First-principles data

Compound & System & Theory & Remark & log10 of the ratio of the uptake rate on Ru(0001) to that on TiO$_2$ at 150 °C & log10 of the ratio of the uptake rate on Ru(0001) to that on TiO$_2$ at 250 °C & log10 of the ratio of the uptake rate on Ru(0001) to that on TiO$_2$ at 350 °C \\
\hline
clean Ru(0001) compared with amorphous TiO$_2$ with an OH density of 4.1 nm⁻² & initial uptake of bis(ethylcyclopentadienyl)ruthenium after the inhibitor butanal (100 Pa; a full layer wherever it stays), precursor pressure at the surface 10 Pa & transition-state theory on rev-vdW-DF2//r²SCAN+rVV10 (no better than guessing on published processes) & this method missed its lab check on sticking probabilities; first steps on ideal surfaces, not a film's selectivity; one patch of a glass that a learned potential made; this approach missed its lab check on selectivity; uptake on Ru(0001) is rough; uptake on TiO2 is rough & -0.1 & -1.0 & -1.2 \\